We ran r²SCAN on MnFe$_{3}$Ni$_{3}$Co in Pmm2, #25 (at 6 GPa) and found that its average volume per atom is 11.2 Å³/atom.
When SnWO$_{5}$ in Pm, #6 is calculated with LAK, the direction-averaged hole mass m$_{h}$ (harmonic mean) is 2.176 m₀.
We ran GGA-PBEsol on CuFeMn$_{2}$O$_{6}$ in R3, #146 and found that its lattice parameter a is 4.881 Å, its unit-cell edge length c is 13.70 Å, its density ρ is 5.734 g/cm3 and its mean distance to the closest neighbouring atom is 1.880 Å.
We ran PET-OMat-S (machine-learned potential) on siderite (FeCO$_{3}$) (+3% uniaxial strain along [1-100], other dimensions held) and found that its strain energy is 5.326 meV/atom and its longitudinal stress in uniaxial tension (+) or compression (−) is 5.277 GPa.
When In$_{3}$Ga$_{5}$Te$_{3}$Se$_{5}$ in P3m1, #156 (-3% biaxial strain in the (0001) plane) is calculated with PBE+D3(BJ), the strain energy is 14.76 meV/atom and the average in-plane normal stress (+ tensile, − compressive) is -2.877 GPa.
We ran PW91 on IrCo$_{2}$Al in P4/mmm, #123 (remark: doubtful) and found that its net magnetization is 0.16 μB/atom.
When Ge3N4 in P31c (+1.5% biaxial strain in the (0001) plane) is calculated with PET-MAD-S 1.6 (machine-learned potential), the strain energy is 6.225 meV/atom and the average in-plane normal stress (+ tensile, − compressive) is 5.301 GPa.
When HfTiO$_{4}$ in P2$_{1}$/c, #14 is calculated with r²SCAN, the average volume per atom is 11.5 Å³/atom.